Relaxed structures from a DFT study of an ordered monolayer of the sulfonic acid C8H18O3S (R-SO3H → RSO3* + H*, R = octyl, H* on a surface anion) on bare monoclinic ZrO2(001)

They can include metastable forms, forms that only their symmetry keeps from distorting, and reference structures, such as a clean host or a free molecule. Many lattices were held, and may come from another functional. Learned potentials proposed many of the starting structures, and made any amorphous part.

A slab (8 C, 18 H, 19 O, 1 S and 8 Zr atoms), relaxed in rev-vdW-DF2 with the first 6 atoms held:
54
Lattice="5.1277 0 0 0 5.2321 0 0 0 42" pbc="T T F"
O 4.068 3.734 1
O 1.314 1.067 1.239
Zr 2.827 5.001 1.897
Zr 0.121 2.426 2.085
O 1.55 3.726 2.686
O 3.697 1.302 2.989
O 3.972 3.986 3.599
O 0.922 1.588 4.003
Zr 2.515 2.824 4.504
Zr 4.816 0.211 4.839
O 1.266 4.188 5.338
O 3.252 1.303 5.771
O 3.656 3.877 6.213
O 0.484 0.967 6.732
Zr 2.119 4.98 7.174
Zr 4.394 2.394 7.516
O 0.905 3.563 7.99
O 2.828 1.315 8.428
O 3.256 3.977 8.897
O 0.011 1.641 9.426
Zr 1.725 2.698 9.844
Zr 3.936 0.215 10.226
O 0.603 4.308 10.703
O 2.271 1.045 10.914
H 1.245 5.031 11.014
O 3.168 3.558 11.517
O 4.578 1.589 12.108
S 3.852 2.767 12.664
H 1.806 1.688 12.964
O 4.686 3.64 13.458
C 2.491 2.193 13.658
H 2.002 3.11 14.025
H 3.586 0.463 14.375
H 1.116 0.084 14.591
C 2.924 1.25 14.778
C 1.675 0.606 15.39
H 3.499 1.799 15.546
H 0.996 1.397 15.762
H 0.221 3.64 16.179
H 2.696 4.092 16.172
C 1.972 4.854 16.521
C 0.701 4.169 17.026
H 5.103 4.942 17.344
H 2.471 0.149 17.359
H 4.295 2.001 17.801
H 1.652 2.411 17.866
C 0.93 3.19 18.177
C 4.765 2.527 18.655
H 4.047 3.311 18.958
H 1.405 3.72 19.027
H 0.553 0.746 19.524
C 4.976 1.547 19.807
H 4.031 1.069 20.112
H 0.266 2.058 20.69

A slab (8 C, 18 H, 19 O, 1 S and 8 Zr atoms), relaxed in rev-vdW-DF2 with the first 6 atoms held:
54
Lattice="5.1277 0 0 0 5.2321 0 0 0 42" pbc="T T F"
O 4.068 3.734 1
O 1.314 1.067 1.239
Zr 2.827 5.001 1.897
Zr 0.121 2.426 2.085
O 1.55 3.726 2.686
O 3.697 1.302 2.989
O 3.97 3.986 3.6
O 0.923 1.589 4
Zr 2.509 2.832 4.507
Zr 4.815 0.215 4.835
O 1.264 4.195 5.337
O 3.249 1.307 5.773
O 3.65 3.881 6.219
O 0.485 0.978 6.718
Zr 2.12 4.999 7.179
Zr 4.378 2.383 7.513
O 0.9 3.57 7.987
O 2.831 1.319 8.434
O 3.254 3.98 8.904
O 0.052 1.586 9.397
Zr 1.689 2.769 9.839
Zr 4.064 0.143 10.233
O 0.561 4.24 10.646
H 1.54 0.234 10.976
O 2.235 0.973 10.954
O 3.15 3.483 11.525
O 4.556 1.517 12.09
S 3.845 2.701 12.661
H 1.793 1.645 13.008
O 4.701 3.563 13.441
C 2.505 2.132 13.686
H 2.042 3.054 14.074
H 3.603 0.388 14.362
H 1.14 0.018 14.63
C 2.956 1.175 14.787
C 1.716 0.535 15.421
H 3.552 1.713 15.546
H 1.048 1.328 15.81
H 0.275 3.564 16.225
H 2.751 4.018 16.181
C 2.031 4.778 16.543
C 0.769 4.091 17.066
H 2.543 0.071 17.375
H 0.048 4.862 17.398
H 4.382 1.913 17.865
H 1.737 2.334 17.887
C 1.018 3.11 18.211
C 4.865 2.441 18.71
H 4.148 3.221 19.026
H 1.506 3.639 19.053
H 0.682 0.669 19.565
C 5.103 1.463 19.859
H 4.168 0.977 20.181
H 0.403 1.979 20.734

A slab (8 C, 18 H, 19 O, 1 S and 8 Zr atoms), relaxed in rev-vdW-DF2 with the first 6 atoms held:
54
Lattice="5.1277 0 0 0 5.2321 0 0 0 42" pbc="T T F"
O 4.068 3.734 1
O 1.314 1.067 1.239
Zr 2.827 5.001 1.897
Zr 0.121 2.426 2.085
O 1.55 3.726 2.686
O 3.697 1.302 2.989
O 3.972 3.987 3.598
O 0.922 1.588 4.004
Zr 2.515 2.825 4.503
Zr 4.815 0.212 4.839
O 1.268 4.192 5.334
O 3.25 1.305 5.774
O 3.656 3.878 6.212
O 0.482 0.965 6.733
Zr 2.118 4.978 7.173
Zr 4.392 2.393 7.515
O 0.908 3.556 7.981
O 2.826 1.31 8.435
O 3.255 3.975 8.895
O 0.01 1.645 9.423
Zr 1.722 2.701 9.844
Zr 3.927 0.222 10.22
O 0.606 4.322 10.68
O 2.274 1.061 10.931
H 1.24 5.04 11.018
O 3.171 3.567 11.517
O 4.587 1.59 12.089
S 3.887 2.782 12.647
H 1.734 1.933 13.041
O 4.764 3.658 13.387
C 2.552 2.226 13.712
H 3.373 0.257 13.968
H 2.253 3.131 14.269
C 2.965 1.058 14.605
H 2.033 0.659 15.049
H 4.838 1.915 15.303
H 4.93 4.684 15.648
C 3.968 1.375 15.719
C 4.451 0.097 16.408
H 3.507 2.063 16.455
H 3.578 4.756 16.778
H 1.124 0.988 17.225
H 1.399 3.723 17.269
C 0.299 0.328 17.561
C 0.883 4.252 18.097
H 4.921 0.875 18.381
H 0.058 3.583 18.409
H 2.973 2.587 18.922
H 2.671 5.112 18.96
C 1.856 4.429 19.263
C 2.444 3.102 19.742
H 1.652 2.422 20.097
H 1.335 4.93 20.1
H 3.162 3.244 20.566

A slab (16 C, 36 H, 54 O, 2 S and 24 Zr atoms), relaxed in rev-vdW-DF2 with the first 18 atoms held:
132
Lattice="-10.2553 5.2321 0 -5.1277 -5.2321 0 0 0 42" pbc="T T F"
O -11.315 -1.499 1
O -6.187 -1.498 1
O -11.315 3.734 1
O -14.069 1.067 1.239
O -8.942 1.067 1.239
O -3.814 1.067 1.239
Zr -12.556 -0.231 1.897
Zr -7.429 -0.231 1.897
Zr -2.301 -0.231 1.897
Zr -5.007 -2.806 2.085
Zr -10.134 2.426 2.085
Zr -5.007 2.426 2.085
O -8.705 -1.506 2.686
O -3.577 -1.506 2.686
O -8.705 3.726 2.686
O -6.558 -3.93 2.989
O -11.686 1.302 2.989
O -6.558 1.302 2.989
O -11.426 -1.246 3.633
O -6.292 -1.245 3.584
O -11.408 3.973 3.596
O -4.172 -3.683 3.962
O -9.313 1.551 3.984
O -4.19 1.573 3.966
Zr -7.747 -2.409 4.494
Zr -2.616 -2.41 4.502
Zr -7.751 2.811 4.533
Zr -5.412 -5.03 4.82
Zr -5.454 0.233 4.817
Zr -10.562 0.215 4.855
O -3.89 -1.05 5.332
O -9.049 -1.11 5.419
O -9.036 4.103 5.429
O -6.965 -3.934 5.727
O -12.107 1.303 5.766
O -7.005 1.297 5.766
O -1.494 -1.357 6.201
O -6.62 -1.345 6.156
O -11.749 -1.349 6.288
O -4.56 -4.184 6.629
O -4.598 1.083 6.649
O -9.702 1.061 6.71
Zr -3.019 -0.216 7.129
Zr -8.133 -0.265 7.182
Zr -13.282 -0.238 7.217
Zr -5.834 -2.823 7.454
Zr -10.984 2.411 7.517
Zr -5.801 2.422 7.588
O -4.292 -1.532 8.002
O -9.411 -1.517 8.233
O -9.599 3.878 8.222
O -7.429 -3.877 8.326
O -12.497 1.311 8.398
O -7.373 1.276 8.436
O -6.93 -1.341 8.753
O -1.917 -1.274 8.846
O -12.188 -1.253 8.981
O -5.004 -3.663 9.286
O -4.93 1.51 9.349
O -10.149 1.552 9.417
Zr -8.355 -2.691 9.791
Zr -3.541 -2.273 9.889
Zr -8.458 2.645 9.919
Zr -0.585 -0.182 9.995
Zr -6.271 0.113 10.141
Zr -11.627 0.428 10.235
O -4.733 -1.013 10.819
O -7.167 -4.125 10.947
O -13.175 1.32 10.923
O -9.373 4.119 10.896
O -7.753 -1.157 11.097
O -7.368 1.518 11.102
O -1.827 -1.523 11.477
O -10.995 -1.129 11.539
H -2.446 0.833 11.793
O -4.458 2.172 11.912
H -8.124 -0.943 11.989
O -10.817 1.678 12.125
S -10.237 -1.909 12.59
S -11.477 2.905 12.65
H -3.848 -1.127 13.077
H -13.416 1.64 13.081
H -6.951 2.014 13.181
O -9.302 -1.055 13.312
H -12.886 -0.899 13.463
O -10.638 3.746 13.465
C -12.882 2.415 13.649
C -6.335 2.738 13.738
C -3.53 -1.636 14.003
H -5.282 -2.895 14.146
H -6.087 -0.531 14.086
C -12.284 -1.325 14.285
H -12.418 1.959 14.54
H -5.753 2.221 14.52
H -2.973 -0.905 14.617
H -11.608 -0.534 14.653
C -4.777 -2.117 14.751
C -5.767 -0.99 15.043
H -14.511 -0.093 15.008
H -8.748 2.648 15.005
H -7.526 -2.231 15.207
H -8.253 0.192 15.237
C -8.104 3.455 15.398
H -5.258 -0.193 15.619
H -4.483 -2.606 15.699
C -6.998 -1.468 15.813
C -14.123 -0.633 15.889
H -1.269 0.418 16.004
H -9.726 -1.602 16.185
C -7.975 -0.347 16.16
H -10.522 0.806 16.213
H -7.528 3.024 16.239
H -10.674 3.288 16.163
H -13.524 0.093 16.473
H -6.674 -1.978 16.74
C -10.189 4.115 16.714
C -9.25 -0.848 16.84
H -7.473 0.39 16.819
H -3.589 0.979 16.929
C -0.977 -0.032 16.973
H -2.657 -1.383 17.083
C -10.244 0.273 17.139
H -5.66 -4.443 17.569
H -11.168 -0.109 17.601
C -2.23 -0.554 17.679
H -9.843 3.686 17.675
H -8.99 -1.376 17.775
H -9.809 1.019 17.824
C -3.29 0.526 17.89
H -4.196 0.123 18.37
H -2.906 1.34 18.527
H -1.947 -0.997 18.652

A slab (16 C, 36 H, 54 O, 2 S and 24 Zr atoms), relaxed in rev-vdW-DF2 with the first 18 atoms held:
132
Lattice="-10.2553 5.2321 0 -5.1277 -5.2321 0 0 0 42" pbc="T T F"
O -11.315 -1.499 1
O -6.187 -1.498 1
O -11.315 3.734 1
O -14.069 1.067 1.239
O -8.942 1.067 1.239
O -3.814 1.067 1.239
Zr -12.556 -0.231 1.897
Zr -7.429 -0.231 1.897
Zr -2.301 -0.231 1.897
Zr -5.007 -2.806 2.085
Zr -10.134 2.426 2.085
Zr -5.007 2.426 2.085
O -8.705 -1.506 2.686
O -3.577 -1.506 2.686
O -8.705 3.726 2.686
O -6.558 -3.93 2.989
O -11.686 1.302 2.989
O -6.558 1.302 2.989
O -11.421 -1.244 3.614
O -6.29 -1.245 3.578
O -11.411 3.972 3.611
O -4.185 1.571 3.948
O -4.18 -3.676 3.986
O -9.319 1.555 3.991
Zr -7.749 -2.404 4.485
Zr -2.615 -2.411 4.523
Zr -7.74 2.803 4.514
Zr -5.414 -5.035 4.828
Zr -5.443 0.236 4.812
Zr -10.578 0.218 4.857
O -3.885 -1.049 5.332
O -9.038 -1.085 5.394
O -9.034 4.095 5.412
O -6.959 -3.928 5.713
O -12.138 1.287 5.791
O -7.007 1.292 5.777
O -6.613 -1.343 6.144
O -11.739 -1.362 6.228
O -1.506 -1.375 6.253
O -4.57 1.108 6.595
O -4.595 -4.242 6.688
O -9.743 1.047 6.733
Zr -3.003 -0.164 7.124
Zr -13.295 -0.319 7.197
Zr -8.143 -0.256 7.169
Zr -5.802 -2.782 7.435
Zr -11.038 2.356 7.587
Zr -5.834 2.416 7.58
O -4.261 -1.486 7.993
O -9.397 -1.532 8.195
O -9.599 3.767 8.211
O -7.348 -3.866 8.313
O -12.63 1.271 8.429
O -7.426 1.277 8.445
O -6.906 -1.32 8.727
O -12.141 -1.365 8.872
O -1.858 -1.259 8.987
O -4.868 1.445 9.226
O -4.986 -3.538 9.375
O -10.256 1.474 9.491
Zr -8.343 -2.644 9.74
Zr -3.556 -2.153 9.918
Zr -0.477 -0.078 10.009
Zr -8.528 2.592 9.957
Zr -6.219 0.145 10.109
Zr -11.906 0.362 10.21
O -13.952 -0.632 10.545
O -7.234 -4.132 10.867
O -4.656 -0.873 10.9
O -7.229 1.594 11.036
O -7.662 -1.142 11.081
O -12.796 1.842 11.117
O -9.682 -2.749 11.599
O -11.093 -0.775 11.831
H -2.343 0.902 11.793
H -8.015 -0.98 11.986
O -0.887 -0.852 11.991
O -9.658 2.426 11.987
S -10.237 -1.772 12.573
S -10.265 3.472 12.857
H -7.004 2.206 13.007
H -12.151 2.153 13.19
O -9.212 -1.097 13.359
H -4.781 0.888 13.466
C -6.173 2.535 13.649
O -9.332 4.213 13.675
H -7.08 0.017 13.94
C -11.45 2.636 13.891
C -5.414 1.346 14.248
H -10.121 0.972 14.271
H -4.965 -1.324 14.425
H -6.542 3.254 14.395
H -11.978 3.442 14.427
H -7.199 -2.387 14.635
H -12.492 0.305 14.768
C -6.381 0.275 14.755
C -10.793 1.636 14.84
H -4.737 1.686 15.051
C -5.662 -0.992 15.221
H -5.154 -3.718 15.357
H -2.246 0.399 15.385
C -6.624 -2.134 15.546
C -11.866 0.795 15.538
H -7.008 0.677 15.572
H -10.173 2.169 15.582
H -10.509 -0.844 15.935
C -5.928 -3.386 16.076
H -5.035 -0.763 16.105
H -12.552 1.454 16.106
H -7.835 3.637 16.129
H -7.372 -1.787 16.286
C -1.763 0.686 16.34
H -10.487 4.371 16.326
C -11.29 -0.272 16.474
H -5.393 -3.138 17.014
C -12.367 -1.231 16.989
C -1.069 -0.526 16.959
H -2.581 1.03 17.002
H -1.761 -1.374 17.094
H -5.93 2.286 17.134
H -8.34 1.507 17.23
H -10.773 0.21 17.326
H -13.082 -0.677 17.626
C -6.692 2.797 17.756
H -0.653 -0.276 17.95
H -6.5 0.023 18.144
C -7.778 1.789 18.14
H -6.16 3.136 18.665
C -7.223 0.529 18.805
H -8.511 2.277 18.808
H -8.021 -0.193 19.041
H -6.699 0.772 19.743

A slab (16 C, 36 H, 54 O, 2 S and 24 Zr atoms), relaxed in rev-vdW-DF2 with the first 18 atoms held:
132
Lattice="-10.2553 5.2321 0 -5.1277 -5.2321 0 0 0 42" pbc="T T F"
O -11.315 -1.499 1
O -6.187 -1.498 1
O -11.315 3.734 1
O -14.069 1.067 1.239
O -8.942 1.067 1.239
O -3.814 1.067 1.239
Zr -12.556 -0.231 1.897
Zr -7.429 -0.231 1.897
Zr -2.301 -0.231 1.897
Zr -5.007 -2.806 2.085
Zr -10.134 2.426 2.085
Zr -5.007 2.426 2.085
O -8.705 -1.506 2.686
O -3.577 -1.506 2.686
O -8.705 3.726 2.686
O -6.558 -3.93 2.989
O -11.686 1.302 2.989
O -6.558 1.302 2.989
O -6.289 -1.254 3.611
O -11.412 -1.244 3.601
O -11.414 3.988 3.606
O -4.198 -3.654 3.991
O -9.333 1.593 3.997
O -4.195 1.579 3.986
Zr -7.75 -2.403 4.518
Zr -2.615 -2.411 4.506
Zr -7.753 2.839 4.505
Zr -5.44 -5.011 4.84
Zr -10.569 0.222 4.837
Zr -5.442 0.22 4.825
O -8.987 -1.028 5.338
O -9 4.193 5.35
O -3.887 -1.071 5.351
O -6.999 -3.921 5.78
O -12.126 1.314 5.774
O -6.994 1.319 5.757
O -11.735 -1.333 6.211
O -1.484 -1.348 6.228
O -6.612 -1.344 6.261
O -4.622 -4.222 6.717
O -9.756 0.995 6.717
O -4.617 1.01 6.667
Zr -3.039 -0.262 7.162
Zr -13.267 -0.241 7.196
Zr -8.14 -0.226 7.193
Zr -5.868 -2.852 7.541
Zr -10.986 2.394 7.532
Zr -5.851 2.411 7.472
O -9.351 -1.644 7.971
O -9.349 3.579 8.013
O -4.31 -1.588 8.058
O -7.43 -3.959 8.445
O -12.503 1.28 8.446
O -7.388 1.345 8.405
O -12.1 -1.267 8.917
O -1.94 -1.275 8.889
O -7.019 -1.272 9.021
O -4.968 1.538 9.304
O -5.06 -3.677 9.393
O -10.184 1.627 9.424
Zr -8.542 -2.506 9.845
Zr -3.511 -2.426 9.931
Zr -8.476 2.675 9.856
Zr -1.206 0.195 10.149
Zr -6.112 0.211 10.233
Zr -11.464 0.268 10.227
O -9.572 -0.874 10.697
O -9.637 4.339 10.669
O -4.746 -1.137 10.841
H -8.915 -0.11 10.911
O -7.845 1.011 10.916
O -13.111 1.113 10.947
H -14.122 -0.159 10.953
O -7.476 -3.698 11.061
O -12.164 -1.622 11.519
O -1.943 -1.565 11.525
O -5.492 1.716 11.988
O -10.751 1.71 12.067
S -6.267 2.829 12.617
S -11.468 2.882 12.644
H -13.449 1.714 12.983
H -8.351 1.779 12.984
O -10.584 -1.517 13.415
O -10.62 3.757 13.418
H -8.005 -0.465 13.527
H -6.222 -0.475 13.484
C -7.575 2.183 13.648
C -12.798 2.274 13.67
H -3.067 -2.056 14.023
H -8.143 -2.815 14.132
C -7.098 -0.302 14.139
H -7.961 3.096 14.128
H -6.406 -3.115 14.281
H -11.54 0.674 14.407
H -13.956 0.019 14.545
C -7.108 1.139 14.664
C -7.295 -2.764 14.841
C -12.297 1.376 14.8
H -3.616 0.123 14.894
H -1.91 -0.322 15.073
H -6.129 1.419 15.095
C -7.106 -1.313 15.286
C -13.468 0.568 15.373
H -7.831 1.191 15.497
C -2.773 0.103 15.615
H -11.812 1.982 15.583
H -3.988 -3.983 15.775
H -6.18 -1.216 15.887
H -9.408 3.344 15.893
C -7.574 -3.694 16.022
H -7.941 -1.049 15.966
H -12.173 -1.008 16.09
H -3.412 -1.802 16.504
C -13.047 -0.431 16.454
H -8.422 -3.282 16.605
H -6.706 -3.697 16.712
C -3.133 -0.78 16.81
C -9.046 3.833 16.819
H -9.875 1.208 16.971
H -9.913 4.401 17.207
H -3.985 -0.359 17.37
H -12.699 0.109 17.355
H -2.285 -0.863 17.511
H -7.678 2.309 17.519
C -8.642 2.758 17.829
C -9.686 1.647 17.969
H -10.648 2.088 18.292
H -8.331 0.065 18.608
H -8.454 3.219 18.817
C -9.269 0.542 18.937
H -10.036 -0.245 19.008
H -9.101 0.941 19.95
